{"formula": "HfTi3C2N2", "sg": "P4/mmm", "case": "V_N⁰ center (next to 2 Hf and 4 Ti), 32-atom cell", "xc": "BLYP", "mean density of states in a window of roughly ±0.4 eV centred on EF [states/eV per atom]": 0.324}
{"formula": "ordered Sn0.6Ge0.4", "sg": "Cm", "xc": "HSEsol", "mean density of states in a window of roughly ±0.4 eV centred on EF [states/eV per atom]": 0.044}
{"formula": "HfTiSi", "sg": "Pnma", "case": "neutral Ti interstitial, 24-atom cell", "xc": "TPSS", "mean density of states in a window of roughly ±0.4 eV centred on EF [states/eV per atom]": 0.875}
{"formula": "BaInO3", "sg": "Pm-3m", "case": "Ba_In⁰ center, 35-atom cell", "xc": "r2SCAN meta-GGA", "mean density of states in a window of roughly ±0.4 eV centred on EF [states/eV per atom]": 0.605}